DFT results

Ti4V (space group I4/m, no. 87); GGA-PBEsol; density of states within about 0.2 eV of the Fermi energy 1.897 states/eV per atom
LaSc2LuO6 (space group P3m1, no. 156), in the LaY2LuO6 lattice; DD-r2SCANH; computed electronic band gap 5.6 eV
CsRbSn2O3 (space group R-3m, no. 166), biaxially strained by -0.8% in the (10-10) plane; GGA-PBEsol; volume 24 Å³ per atom
RbNaMg2Bi2 (space group P4mm, no. 99); PBEsol+D3(BJ); volume 31 Å³ per atom